Calculated properties

DFT (PBEsol) gives Zn6WTeN8 in Pm (+1.2% uniaxial deformation along [001]) a volume of 12 Å³ per atom.